First-principles data

Q: What does a photodiode's simulation (drift-diffusion, with G0W0's gap and AMSET on r²SCAN's bands) give for Cs3Al2H3F6 [P63/m] (wavelength: 157, thickness: 1000, diameter: 30, bias: 2, gap: G0W0, bands: semilocal)?
A: The photodiode 3 dB bandwidth is 0.01 GHz, the photodiode quantum efficiency (QE) at 157 nm is 74 %, the product of 3 dB bandwidth and QE is 0.01 GHz and the saturation photocurrent density is 3.4 A/cm².